Relaxed structures from a DFT study of Be on Ga's site next to a vacancy of As in GaAs (F-43m)

They can include metastable forms and reference structures, such as a clean host or a free molecule. Learned potentials proposed many of the starting structures, and made any amorphous part.

A periodic cell (As107BeGa107, charge +1, net moment 1 μB), relaxed in HSE06:
215
Lattice="0 0 -17.0037 17.0042 0 0 0 -17.0043 0" pbc="T T T"
Ga 11.375 -16.952 -16.993
Ga 2.793 -14.206 -16.989
Ga 5.655 -11.352 -16.999
Ga 0.033 -11.313 -16.971
Ga 2.848 -8.496 -16.997
Ga 0.015 -5.68 -16.989
Ga 5.677 -5.66 -16.999
Ga 11.351 -5.661 -17.001
Ga 14.249 -2.833 -16.979
Ga 5.661 0.001 -17
Be 0.303 -0.304 -16.701
As 12.958 -15.531 -15.775
As 1.354 -15.672 -15.651
As 7.089 -15.586 -15.587
As 4.232 -12.771 -15.589
As 9.946 -12.765 -15.601
As 15.615 -12.788 -15.644
As 1.439 -9.892 -15.566
As 7.091 -9.933 -15.588
As 12.768 -9.924 -15.593
As 4.269 -7.08 -15.579
As 9.93 -7.085 -15.589
As 15.592 -7.087 -15.579
As 1.43 -4.254 -15.574
As 7.103 -4.238 -15.585
As 12.775 -4.231 -15.59
As 4.254 -1.419 -15.579
As 9.951 -1.393 -15.596
As 15.684 -1.359 -15.649
Ga 11.45 -14.189 -14.28
Ga 2.819 -16.994 -14.185
Ga 8.519 -16.997 -14.177
Ga 14.219 -16.99 -14.243
Ga 0.015 -14.206 -14.211
Ga 5.663 -14.173 -14.176
Ga 8.517 -11.351 -14.178
Ga 14.188 -11.373 -14.214
Ga 2.839 -11.341 -14.165
Ga 0.007 -8.496 -14.157
Ga 5.678 -8.51 -14.167
Ga 11.345 -8.509 -14.177
Ga 2.844 -5.671 -14.161
Ga 8.511 -5.667 -14.172
Ga 14.175 -5.665 -14.171
Ga 5.675 -2.83 -14.168
Ga 11.351 -2.821 -14.174
Ga 17.001 -2.827 -14.179
As 4.248 -15.59 -12.757
As 9.981 -15.571 -12.811
As 15.599 -15.589 -12.765
As 1.415 -12.771 -12.773
As 7.091 -12.759 -12.759
As 12.775 -12.765 -12.776
As 9.926 -9.923 -12.759
As 15.594 -9.941 -12.773
As 7.093 -7.083 -12.753
As 12.76 -7.086 -12.756
As 9.931 -4.242 -12.759
As 15.596 -4.246 -12.753
As 1.425 -1.419 -12.751
As 7.098 -1.407 -12.754
As 12.787 -1.387 -12.794
As 4.258 -9.923 -12.747
As 1.425 -7.08 -12.736
As 4.261 -4.245 -12.744
Ga 11.353 -17 -11.365
Ga 8.526 -14.178 -11.367
Ga 11.345 -11.351 -11.358
Ga 14.178 -8.517 -11.353
Ga 14.175 -2.817 -11.356
Ga 2.829 -14.173 -11.342
Ga 14.184 -14.178 -11.349
Ga 0.006 -11.352 -11.349
Ga 5.671 -11.345 -11.333
Ga 2.837 -8.51 -11.326
Ga 8.506 -8.507 -11.34
Ga 0.005 -5.66 -11.327
Ga 5.672 -5.67 -11.333
Ga 11.34 -5.667 -11.343
Ga 2.836 -2.83 -11.33
Ga 8.507 -2.832 -11.34
Ga 0.004 0.001 -11.343
Ga 5.664 0 -11.34
As 1.418 -15.586 -9.915
As 7.082 -15.578 -9.922
As 12.76 -15.585 -9.926
As 4.246 -12.759 -9.914
As 9.924 -12.756 -9.928
As 15.591 -12.756 -9.921
As 1.416 -9.933 -9.914
As 7.085 -9.919 -9.919
As 12.756 -9.926 -9.931
As 4.252 -7.083 -9.912
As 9.921 -7.082 -9.924
As 15.592 -7.094 -9.923
As 1.419 -4.238 -9.902
As 7.087 -4.245 -9.917
As 12.759 -4.237 -9.934
As 4.251 -1.407 -9.906
As 9.929 -1.404 -9.932
As 15.591 -1.41 -9.919
Ga 2.827 -16.997 -8.486
Ga 14.172 -17 -8.507
Ga 5.638 -14.178 -8.478
Ga 11.34 -14.171 -8.512
Ga 17.001 -14.172 -8.5
Ga 2.826 -11.351 -8.487
Ga 8.495 -11.344 -8.509
Ga 14.172 -11.337 -8.508
Ga -0.001 -8.513 -8.495
Ga 5.664 -8.507 -8.499
Ga 11.334 -8.507 -8.515
Ga 2.832 -5.667 -8.494
Ga 8.499 -5.67 -8.505
Ga 14.169 -5.665 -8.52
Ga 0 -2.814 -8.489
Ga 5.665 -2.832 -8.498
Ga 11.334 -2.832 -8.513
Ga 8.492 -0.002 -8.513
As 9.91 -15.579 -7.095
As 15.585 -15.585 -7.079
As 1.404 -12.765 -7.059
As 7.076 -12.756 -7.081
As 12.75 -12.746 -7.087
As 4.246 -9.923 -7.079
As 9.911 -9.918 -7.093
As 15.587 -9.932 -7.07
As 1.415 -7.085 -7.075
As 7.08 -7.082 -7.084
As 12.75 -7.078 -7.101
As 15.594 -4.255 -7.088
As 4.245 -4.242 -7.074
As 9.914 -4.243 -7.09
As 1.408 -1.393 -7.054
As 7.072 -1.404 -7.076
As 12.756 -1.416 -7.089
As 4.193 -15.571 -7.023
Ga 5.639 -17 -5.652
Ga 8.493 -14.171 -5.665
Ga 14.194 -14.137 -5.677
Ga 5.647 -11.351 -5.66
Ga 11.329 -11.326 -5.675
Ga 2.828 -8.509 -5.66
Ga 8.489 -8.507 -5.67
Ga 14.168 -8.49 -5.685
Ga 0.004 -5.661 -5.654
Ga 5.661 -5.667 -5.664
Ga 11.325 -5.672 -5.68
Ga 14.159 -2.854 -5.681
Ga 2.831 -2.821 -5.654
Ga 8.491 -2.832 -5.671
Ga 11.312 -0.011 -5.693
Ga 0.011 -16.952 -5.63
Ga 2.724 -14.189 -5.554
Ga 16.996 -11.356 -5.636
As 12.723 -15.539 -4.282
As 9.917 -12.746 -4.255
As 12.735 -9.882 -4.27
As 9.904 -7.078 -4.255
As 15.591 -7.086 -4.25
As 12.751 -4.262 -4.254
As 15.629 -1.446 -4.253
As 7.078 -15.585 -4.245
As 4.228 -12.765 -4.23
As 15.574 -12.763 -4.197
As 1.411 -9.924 -4.237
As 7.074 -9.926 -4.249
As 4.248 -7.086 -4.245
As 1.415 -4.231 -4.23
As 7.071 -4.237 -4.246
As 4.211 -1.387 -4.218
As 9.916 -1.416 -4.249
As 1.23 -15.531 -4.047
Ga 13.935 -0.218 -3.069
Ga 14.137 -11.301 -2.868
Ga 2.762 -16.99 -2.786
Ga 8.498 -17 -2.833
Ga 5.655 -14.178 -2.821
Ga 11.327 -14.137 -2.81
Ga 2.79 -11.373 -2.816
Ga 8.496 -11.337 -2.833
Ga 5.652 -8.517 -2.827
Ga 11.32 -8.49 -2.837
Ga 16.998 -8.506 -2.823
Ga 2.834 -5.665 -2.83
Ga 8.485 -5.665 -2.836
Ga 14.168 -5.68 -2.837
Ga 11.324 -2.854 -2.845
Ga 0.026 -2.833 -2.756
Ga 5.649 -2.817 -2.83
Ga 16.616 -14.224 -2.461
As 4.239 -15.589 -1.406
As 9.925 -15.585 -1.42
As 1.36 -12.788 -1.389
As 7.083 -12.756 -1.414
As 12.807 -12.763 -1.431
As 4.232 -9.941 -1.411
As 9.934 -9.932 -1.417
As 15.591 -9.929 -1.414
As 1.425 -7.087 -1.412
As 7.082 -7.094 -1.413
As 12.754 -7.086 -1.414
As 9.916 -4.255 -1.411
As 15.595 -4.278 -1.41
As 4.251 -4.246 -1.409
As 7.085 -1.41 -1.414
As 12.752 -1.446 -1.376
As 1.355 -1.359 -1.321
Ga 14.544 -14.224 -0.388
Ga 8.505 -14.172 -0.004
Ga 11.369 -11.356 -0.008
Ga 8.51 -8.513 -0.001
Ga 14.182 -8.506 -0.007
Ga 2.825 -2.827 -0.003
Ga 8.515 -2.814 0

A periodic cell (As107BeGa107), relaxed in HSE06:
215
Lattice="0 0 -17.0037 17.0042 0 0 0 -17.0043 0" pbc="T T T"
Ga 5.694 -5.694 -16.992
Ga 3.084 -3.085 -16.765
Be 16.706 -16.707 -16.709
As 1.322 -15.654 -15.651
As 15.652 -1.323 -15.651
As 7.056 -15.597 -15.611
As 12.752 -15.581 -15.586
As 4.218 -12.795 -15.618
As 9.907 -12.755 -15.597
As 15.58 -12.753 -15.586
As 1.413 -9.921 -15.594
As 7.077 -9.934 -15.6
As 12.754 -9.909 -15.597
As 4.249 -7.092 -15.588
As 9.933 -7.078 -15.6
As 15.596 -7.057 -15.611
As 1.375 -4.259 -15.554
As 7.091 -4.25 -15.588
As 12.794 -4.219 -15.618
As 4.258 -1.376 -15.554
As 9.92 -1.414 -15.594
Ga 2.754 -16.979 -14.172
Ga 0 -14.181 -14.182
Ga 5.652 -14.174 -14.185
Ga 11.329 -14.168 -14.176
Ga 2.828 -11.357 -14.19
Ga 8.497 -11.34 -14.173
Ga 14.167 -11.33 -14.176
Ga -0.001 -8.49 -14.191
Ga 5.671 -8.516 -14.173
Ga 11.339 -8.498 -14.173
Ga 8.515 -5.672 -14.173
Ga 14.173 -5.653 -14.185
Ga 11.356 -2.829 -14.19
Ga 16.978 -2.755 -14.172
Ga 8.489 0 -14.191
Ga 14.18 -0.001 -14.181
Ga 2.846 -5.686 -14.147
Ga 5.684 -2.847 -14.148
As 4.23 -15.592 -12.774
As 9.903 -15.587 -12.766
As 15.576 -15.577 -12.751
As 1.409 -12.757 -12.76
As 7.074 -12.761 -12.762
As 12.745 -12.746 -12.759
As 4.246 -9.937 -12.768
As 9.918 -9.919 -12.759
As 15.586 -9.905 -12.766
As 7.091 -7.092 -12.761
As 12.76 -7.075 -12.762
As 9.936 -4.247 -12.768
As 15.591 -4.231 -12.774
As 12.756 -1.41 -12.76
As 1.411 -7.091 -12.749
As 4.254 -4.255 -12.742
As 1.41 -1.411 -12.726
As 7.09 -1.412 -12.749
Ga 5.651 -17.002 -11.345
Ga 11.327 -16.999 -11.346
Ga 16.988 -16.989 -11.326
Ga 2.828 -14.172 -11.341
Ga 8.492 -14.173 -11.339
Ga 14.16 -14.161 -11.335
Ga 5.663 -11.344 -11.338
Ga 11.333 -11.334 -11.336
Ga 16.999 -11.328 -11.346
Ga 2.835 -8.521 -11.341
Ga 8.505 -8.506 -11.336
Ga 14.172 -8.494 -11.339
Ga 5.68 -5.681 -11.333
Ga 11.343 -5.664 -11.338
Ga 17.001 -5.653 -11.345
Ga 2.835 -2.836 -11.325
Ga 8.52 -2.837 -11.341
Ga 14.171 -2.829 -11.341
As 1.413 -15.582 -9.917
As 7.075 -15.592 -9.921
As 12.737 -15.581 -9.924
As 4.245 -12.759 -9.918
As 9.912 -12.754 -9.921
As 15.58 -12.739 -9.924
As 1.415 -9.924 -9.911
As 7.083 -9.926 -9.923
As 12.754 -9.913 -9.921
As 4.254 -7.102 -9.928
As 9.925 -7.084 -9.923
As 15.591 -7.076 -9.92
As 1.414 -4.252 -9.918
As 7.101 -4.255 -9.928
As 12.758 -4.246 -9.918
As 4.251 -1.416 -9.918
As 9.923 -1.416 -9.911
As 15.581 -1.414 -9.917
Ga 14.156 -16.999 -8.51
Ga 5.658 -14.177 -8.497
Ga 11.326 -14.169 -8.495
Ga 16.998 -14.157 -8.51
Ga 2.826 -11.352 -8.489
Ga 8.498 -11.341 -8.499
Ga 14.168 -11.327 -8.495
Ga 0.001 -8.494 -8.492
Ga 5.669 -8.515 -8.498
Ga 11.34 -8.499 -8.499
Ga 2.835 -5.684 -8.517
Ga 8.514 -5.67 -8.498
Ga 14.176 -5.659 -8.497
Ga 0.006 -2.822 -8.499
Ga 5.683 -2.836 -8.517
Ga 11.351 -2.827 -8.489
Ga 2.821 -0.007 -8.499
Ga 8.493 -0.002 -8.493
As 4.238 -15.596 -7.081
As 9.914 -15.591 -7.072
As 15.567 -15.568 -7.112
As 1.412 -12.773 -7.064
As 7.079 -12.76 -7.082
As 12.747 -12.748 -7.082
As 4.248 -9.931 -7.079
As 9.919 -9.92 -7.086
As 15.59 -9.915 -7.072
As 1.419 -7.07 -7.072
As 7.093 -7.093 -7.087
As 12.759 -7.08 -7.082
As 4.272 -4.273 -7.125
As 9.93 -4.249 -7.079
As 15.594 -4.238 -7.081
As 1.414 -1.415 -7.075
As 7.069 -1.421 -7.073
As 12.772 -1.413 -7.065
Ga 11.349 -17 -5.654
Ga 16.972 -16.973 -5.69
Ga 8.486 -14.178 -5.655
Ga 14.165 -14.166 -5.665
Ga 5.659 -11.356 -5.656
Ga 11.332 -11.333 -5.661
Ga 16.999 -11.35 -5.654
Ga 2.831 -8.507 -5.668
Ga 8.507 -8.508 -5.662
Ga 14.177 -8.488 -5.655
Ga 5.673 -5.674 -5.679
Ga 11.355 -5.66 -5.656
Ga 2.868 -2.869 -5.708
Ga 8.506 -2.832 -5.668
Ga 2.817 -14.213 -5.635
Ga 0.007 -5.635 -5.648
Ga 14.211 -2.818 -5.635
Ga 5.634 -0.008 -5.648
As 4.255 -7.087 -4.257
As 7.086 -4.256 -4.257
As 1.391 -15.642 -4.217
As 7.059 -15.603 -4.241
As 12.772 -15.59 -4.233
As 4.231 -12.777 -4.24
As 9.913 -12.759 -4.247
As 15.589 -12.774 -4.233
As 1.415 -9.922 -4.249
As 7.08 -9.928 -4.249
As 12.758 -9.914 -4.247
As 9.927 -7.081 -4.249
As 15.602 -7.06 -4.241
As 1.433 -4.195 -4.242
As 12.776 -4.232 -4.24
As 4.194 -1.434 -4.242
As 9.921 -1.416 -4.249
As 15.641 -1.391 -4.217
Ga 2.807 -5.677 -2.868
Ga 5.676 -2.807 -2.868
Ga 14.21 -16.989 -2.8
Ga 5.555 -14.279 -2.817
Ga 11.34 -14.174 -2.833
Ga 16.988 -14.211 -2.8
Ga 8.476 -11.365 -2.828
Ga 2.819 -11.349 -2.828
Ga 14.173 -11.341 -2.833
Ga 0.001 -8.501 -2.835
Ga 5.662 -8.51 -2.835
Ga 11.364 -8.477 -2.828
Ga 8.509 -5.663 -2.835
Ga 14.278 -5.556 -2.818
Ga 11.348 -2.821 -2.828
Ga 0.385 -2.455 -2.782
Ga 2.454 -0.388 -2.782
Ga 8.5 -0.002 -2.835
As 4.047 -15.775 -1.475
As 4.282 -4.282 -1.464
As 15.774 -4.048 -1.474
As 9.916 -15.587 -1.419
As 1.405 -12.766 -1.416
As 7.024 -12.812 -1.434
As 12.756 -12.757 -1.415
As 4.245 -9.928 -1.42
As 9.922 -9.923 -1.427
As 15.586 -9.917 -1.419
As 1.419 -7.081 -1.42
As 7.095 -7.096 -1.425
As 12.811 -7.025 -1.434
As 9.926 -4.246 -1.42
As 7.08 -1.42 -1.42
As 12.765 -1.406 -1.416
As 15.651 -15.652 -1.331
Ga 5.63 -16.991 -0.054
Ga 16.99 -5.631 -0.054
Ga 11.342 -16.999 -0.003
Ga 2.785 -14.242 -0.017
Ga 8.485 -14.175 -0.009
Ga 14.182 -14.183 -0.013
Ga 5.65 -11.365 -0.007
Ga 11.337 -11.338 -0.002
Ga 16.998 -11.344 -0.003
Ga 2.831 -8.508 -0.006
Ga 8.512 -8.513 0
Ga 14.174 -8.486 -0.01
Ga 11.364 -5.651 -0.007
Ga 8.507 -2.832 -0.006
Ga 14.241 -2.785 -0.017

A periodic cell (As107BeGa107), relaxed in HSE06:
215
Lattice="0 0 -17.0037 17.0042 0 0 0 -17.0043 0" pbc="T T T"
Ga 5.691 -5.685 -16.992
Ga 14.13 -2.868 -16.97
Ga 3.073 -3.084 -16.754
As 1.36 -15.774 -15.791
As 7.065 -15.591 -15.608
As 12.758 -15.595 -15.601
As 4.22 -12.794 -15.62
As 9.92 -12.758 -15.593
As 15.599 -12.776 -15.607
As 1.414 -9.927 -15.593
As 7.07 -9.936 -15.592
As 12.76 -9.93 -15.59
As 4.25 -7.091 -15.589
As 9.91 -7.101 -15.584
As 15.582 -7.086 -15.583
As 1.37 -4.282 -15.556
As 7.097 -4.254 -15.584
As 12.714 -4.272 -15.566
As 4.284 -1.375 -15.58
As 9.921 -1.414 -15.588
As 15.597 -1.433 -15.644
Ga 0.017 -14.278 -14.283
Ga 2.78 -16.99 -14.208
Ga 8.494 -17.001 -14.187
Ga 5.653 -14.173 -14.186
Ga 11.342 -14.176 -14.18
Ga 2.828 -11.364 -14.188
Ga 14.183 -11.355 -14.179
Ga 8.5 -11.343 -14.175
Ga 0 -8.51 -14.176
Ga 5.666 -8.515 -14.167
Ga 11.34 -8.514 -14.169
Ga 8.505 -5.68 -14.158
Ga 14.16 -5.673 -14.165
Ga 5.691 -2.846 -14.154
Ga 11.321 -2.835 -14.155
Ga 16.971 -2.807 -14.162
Ga 14.19 -0.007 -14.204
Ga 2.846 -5.694 -14.145
As 4.228 -15.596 -12.782
As 9.918 -15.591 -12.763
As 15.598 -15.602 -12.779
As 1.4 -12.811 -12.814
As 7.076 -12.76 -12.764
As 12.757 -12.759 -12.759
As 4.238 -9.933 -12.761
As 9.916 -9.925 -12.755
As 15.59 -9.927 -12.758
As 15.582 -4.255 -12.752
As 1.415 -1.419 -12.758
As 12.766 -1.419 -12.769
As 1.41 -7.095 -12.743
As 7.077 -7.091 -12.747
As 12.752 -7.092 -12.746
As 9.91 -4.254 -12.737
As 4.25 -4.249 -12.748
As 7.09 -1.411 -12.748
Ga 2.825 -14.174 -11.353
Ga 14.183 -14.177 -11.352
Ga 0.006 -11.364 -11.362
Ga 8.5 -14.172 -11.346
Ga 5.665 -11.339 -11.341
Ga 11.339 -11.34 -11.34
Ga 2.835 -8.512 -11.327
Ga 8.503 -8.505 -11.333
Ga 14.176 -8.507 -11.331
Ga 0 -5.662 -11.329
Ga 5.666 -5.671 -11.323
Ga 11.34 -5.669 -11.325
Ga 2.828 -2.831 -11.331
Ga 8.498 -2.836 -11.318
Ga 14.171 -2.831 -11.332
Ga 0 -0.001 -11.338
Ga 5.647 0.001 -11.349
Ga 11.346 -0.001 -11.345
As 1.416 -15.586 -9.923
As 7.073 -15.586 -9.935
As 12.766 -15.59 -9.924
As 4.242 -12.754 -9.931
As 9.917 -12.754 -9.926
As 15.592 -12.758 -9.925
As 1.407 -9.922 -9.916
As 7.079 -9.918 -9.921
As 12.753 -9.919 -9.919
As 4.238 -7.077 -9.905
As 9.916 -7.083 -9.914
As 15.59 -7.08 -9.911
As 1.414 -4.245 -9.912
As 7.07 -4.246 -9.902
As 12.76 -4.248 -9.908
As 4.244 -1.413 -9.918
As 9.927 -1.415 -9.916
As 15.59 -1.415 -9.917
Ga 2.831 -16.998 -8.496
Ga 8.493 -16.999 -8.511
Ga 14.184 -16.999 -8.49
Ga 0.001 -14.173 -8.498
Ga 5.662 -14.167 -8.509
Ga 11.343 -14.168 -8.512
Ga 2.832 -11.337 -8.501
Ga 8.503 -11.333 -8.505
Ga 14.178 -11.332 -8.506
Ga 0.006 -8.476 -8.474
Ga 5.665 -8.497 -8.499
Ga 11.339 -8.498 -8.498
Ga 2.828 -5.65 -8.474
Ga 8.5 -5.663 -8.495
Ga 14.183 -5.659 -8.483
Ga 0.006 -2.819 -8.49
Ga 5.649 -2.828 -8.482
Ga 11.35 -2.826 -8.487
As 4.252 -15.58 -7.086
As 9.914 -15.58 -7.101
As 15.605 -15.589 -7.066
As 1.419 -12.756 -7.082
As 7.08 -12.745 -7.093
As 12.757 -12.747 -7.091
As 4.242 -9.908 -7.084
As 9.917 -9.912 -7.085
As 15.592 -9.913 -7.08
As 7.076 -7.074 -7.078
As 12.757 -7.079 -7.079
As 9.92 -4.245 -7.081
As 15.599 -4.231 -7.062
As 1.418 -1.405 -7.073
As 7.078 -1.409 -7.083
As 12.774 -1.412 -7.066
As 1.4 -7.024 -7.028
As 4.22 -4.218 -7.044
Ga 11.329 -16.998 -5.682
Ga 2.822 -14.182 -5.656
Ga 8.503 -14.16 -5.678
Ga 14.174 -14.165 -5.673
Ga 0.001 -11.34 -5.666
Ga 5.662 -11.329 -5.671
Ga 11.343 -11.326 -5.671
Ga 2.825 -8.485 -5.664
Ga 8.5 -8.493 -5.666
Ga 14.183 -8.487 -5.662
Ga 5.653 -5.652 -5.665
Ga 11.342 -5.658 -5.662
Ga 8.497 -2.828 -5.668
Ga 5.657 0 -5.658
Ga 0.035 -16.988 -5.628
Ga 0.017 -5.555 -5.56
Ga 2.817 -2.784 -5.597
Ga 14.204 -2.817 -5.627
As 7.088 -15.576 -4.262
As 12.727 -15.568 -4.271
As 4.252 -12.752 -4.259
As 9.914 -12.738 -4.258
As 1.416 -9.916 -4.252
As 7.073 -9.904 -4.252
As 9.921 -1.413 -4.258
As 1.504 -15.651 -4.187
As 15.605 -12.773 -4.249
As 12.766 -9.914 -4.249
As 4.228 -7.056 -4.242
As 9.918 -7.075 -4.248
As 15.598 -7.059 -4.237
As 7.065 -4.23 -4.247
As 12.758 -4.237 -4.244
As 15.622 -1.391 -4.197
As 4.187 -1.322 -4.186
As 1.36 -4.047 -4.065
Be 3.129 -16.706 -3.132
Ga 8.513 -16.988 -2.851
Ga 14.149 -16.972 -2.866
Ga 0.035 -14.21 -2.85
Ga 5.666 -2.754 -2.86
Ga 5.657 -14.18 -2.834
Ga 11.329 -14.156 -2.84
Ga 2.831 -11.342 -2.84
Ga 8.493 -11.327 -2.84
Ga 14.184 -11.349 -2.839
Ga 0 -8.5 -2.833
Ga 5.647 -8.489 -2.835
Ga 11.346 -8.493 -2.833
Ga 8.494 -5.652 -2.838
Ga 2.78 -5.63 -2.848
Ga 14.19 -5.634 -2.827
Ga 11.339 -2.821 -2.828
Ga 0.053 -2.454 -2.448
As 4.187 -15.652 -1.512
As 4.284 -4.258 -1.459
As 9.921 -15.581 -1.421
As 15.622 -15.641 -1.444
As 1.418 -12.765 -1.429
As 7.078 -12.756 -1.425
As 12.774 -12.772 -1.422
As 4.244 -9.92 -1.421
As 9.927 -9.923 -1.42
As 15.59 -9.921 -1.42
As 1.415 -7.08 -1.415
As 7.09 -7.09 -1.423
As 12.766 -7.069 -1.415
As 9.921 -4.251 -1.42
As 15.597 -4.194 -1.401
As 7.112 -1.41 -1.424
As 12.763 -1.414 -1.42
Ga 0.053 -0.386 -0.38
Ga 5.666 -16.978 -0.08
Ga 2.817 -14.241 -0.05
Ga 8.497 -14.171 -0.007
Ga 14.204 -14.211 -0.017
Ga 5.649 -11.356 -0.006
Ga 11.35 -11.351 -0.008
Ga 0.006 -11.348 -0.015
Ga 2.828 -8.507 -0.003
Ga 8.498 -8.52 0.001
Ga 14.171 -8.506 -0.003
Ga 11.321 -5.683 0.001
Ga 16.97 -5.676 -0.028
Ga 8.514 -2.835 0.001
Ga 11.339 -0.006 -0.013
